r2SCAN+rVV10 run on bare GaAs(110) surface, neutral O atom on As's site, periodic surface cell, 1.35 nm² finished: mean bond length ⟨d(O–host)⟩ for O at a site in the 6th atomic layer = 2.00 angstrom